Simulation summary

Cs3Fe2F9 (P63/mmc), neutral Fe vacancy, Fe-rich by r2SCAN+U → formation energy 10.8 eV
magnesite (MgCO3) (R-3c), B on C's site by the study of a defect in DD-RSH-CAM (with r2SCAN+rVV10's lattice and size correction) → defect's donor level by DD-RSH-CAM, below the conduction-band bottom 8.80 eV, defect's acceptor level by DD-RSH-CAM, above the valence-band top 3.46 eV, defect's deepest level by DD-RSH-CAM, from the nearer band edge 3.46 eV